formula; space group; case; functional; result
Cu5RuTi6; Cmm2, No. 35; -; HSE06; density of states within about 0.4 eV of the Fermi energy 0.521 states/eV per atom
M-type lutetium orthotantalate; C2/c, No. 15; phosphorus on the oxygen site (P_O) (4-fold site), with 3.12% phosphorus; r2SCAN; "unit-cell parameter a 6.942 Å; b lattice parameter 10.93 Å; cell parameter along the c axis 5.046 Å; average distance from the impurity site to its closest neighbour 2.348 Å; change in average atomic volume 2.805 %"